{"compound": "Fe₂Si", "space_group": "P3̄m1", "system": "beryllium replacing silicon (Be_Si), substituted fraction x = 1/12", "method": "DFT-PBEsol", "unit-cell parameter a [Å]": 3.873, "unit-cell parameter c [Å]": 4.758, "mean dopant–neighbour distance over the 8 closest atoms [Å]": 2.372, "relative variation of the volume per atom [%]": -0.880}
{"compound": "L10 TiAl", "system": "hafnium replacing titanium (Hf_Ti), substituted fraction x = 1/16", "method": "r²SCAN+SOC", "remark": "doubtful: it includes the strain energy of another functional's geometry", "substitutional energy [eV]": 0.21}
{"compound": "ZrRh₅P", "space_group": "P4/mmm", "system": "neutral rhodium monovacancy (V_Rh) (12-fold site), 28-atom cell, μ_i = μ_i(pure element)", "method": "DFT-r2SCAN", "formation energy E_f [eV]": 2.17}
{"compound": "TaGe", "space_group": "P213", "system": "(001) surface, 10.2 Å film", "method": "DFT-HSE06", "average DOS within approximately ±0.2 eV of the Fermi level [states/eV per atom]": 0.270}
{"compound": "Hf₂ZrN₂", "space_group": "R3m", "system": "neutral hafnium monovacancy (V_Hf) (site 2 of 2), 35-atom cell, μ_i = μ_i(pure element)", "method": "OFR2", "remark": "doubtful: it includes the strain energy of another functional's geometry", "formation energy E_f [eV]": 3.30}
{"compound": "scheelite-type RbReO₄(001) slab", "system": "t_film = 13.0 Å", "method": "DFT-HSE06", "conduction band minimum below the vacuum level [eV]": 2.72}
{"compound": "Al6As5Sb", "space_group": "Pm", "system": "neutral Al vacancy (site 2 of 6), 24-atom cell", "method": "r²SCAN+D3(BJ)", "remark": "doubtful", "cell spin magnetic moment [Bohr magnetons]": 0.478, "maximum site-projected spin moment [Bohr magnetons]": 0.041}
{"compound": "Hf2PtSe3Te3", "space_group": "Cm", "system": "sheet, 1 layer", "method": "rVV10", "theoretical band-gap energy [eV]": 0.43}
{"compound": "FeCoPd₂(100) slab", "space_group": "I4/mmm", "system": "t_film = 3.7 Å", "method": "DFT (LDA)", "work function [eV]": 4.87}
{"compound": "Cs₂Al₂P₂S(010) slab", "space_group": "C2/m", "system": "t_film = 9.9 Å", "method": "DFT (LDA)", "conduction band minimum below the vacuum level [eV]": 2.28}
{"compound": "YSeF", "space_group": "P6̄m2", "system": "arsenic replacing selenium (As_Se), 5.56% As-doped", "method": "r²SCAN0", "cell spin magnetic moment [Bohr magnetons]": 1, "maximum site-projected spin moment [Bohr magnetons]": 0.328}
{"compound": "MnFe3PtNi3", "space_group": "P4mm", "method": "PBEsol+DMFT", "largest persistent d-electron local moment in the paramagnet [Bohr magnetons]": 3.452, "maximum instantaneous local moment of a d shell [Bohr magnetons]": 3.621}
{"compound": "palmierite-type Ba₃Nb₂O₈", "system": "bismuth replacing niobium (Bi_Nb), substituted fraction x = 1/4", "method": "DFT-r2SCAN", "theoretical width of the largest electronic gap close to E_F [eV]": 2.667, "theoretical energy separation between the highest filled and lowest empty states [eV]": 2.667}
{"compound": "CaScB₄(112̄0) slab", "space_group": "P6/mmm", "system": "t_film = 9.5 Å", "method": "DFT (LDA)", "remark": "doubtful", "work function [eV]": 3.24}
{"compound": "FePd₂Ni₆(010) slab", "space_group": "C2/m", "system": "t_film = 3.6 Å", "method": "DFT-HSE06", "work function [eV]": 4.42}
{"compound": "HfPd₆Zn₅", "space_group": "Cmmm", "method": "PET-OMat-S (machine-learned potential)", "volume per atom [Å³/atom]": 15.1}
{"compound": "HfPt2Si2", "space_group": "I4/mmm", "system": "(100) surface, 7.9 Å film", "method": "DFT-r2SCAN", "work function [eV]": 4.82}
{"compound": "BaPdCl₄(010) slab", "space_group": "Pbcn", "system": "t_film = 18.6 Å", "method": "MACE-MPA-0 (machine-learned potential)", "specific surface energy [J/m^2]": 0.17}
{"compound": "SrTiNiAs2", "space_group": "I-4m2", "method": "MACE-MPA-0 (machine-learned potential)", "B_0 [GPa]": 68}
{"compound": "Ba₃Ag₇In₂", "space_group": "R3̄m", "method": "PET-OMat-S (machine-learned potential)", "lowest q = 0 optical phonon frequency ν_opt (minus sign if imaginary) [1/cm]": 34.03}
{"compound": "Sr₄Mg₃Al", "space_group": "P4/mmm", "method": "DFT-r2SCAN", "average DOS within approximately ±0.2 eV of the Fermi level [states/eV per atom]": 0.746}
{"compound": "RhPt₂B(100) slab", "space_group": "Pmmn", "system": "t_film = 8.3 Å", "method": "r²SCAN+SOC", "remark": "doubtful: it includes the strain energy of another functional's geometry", "specific surface energy [J/m^2]": 2.01}
{"compound": "CaSc2Pd2", "space_group": "P4/mbm", "system": "neutral H interstitial, 30-atom cell, from the pure elements", "method": "MACE-MPA-0 (machine-learned potential)", "formation energy E_f [eV]": -0.78}
{"compound": "Cs₂AgFeCl₆", "space_group": "Fm3̄m", "method": "DFT-r2SCAN", "remark": "not the ground state; doubtful", "hole eff. mass (directional harmonic avg.) [m_0]": 0.718}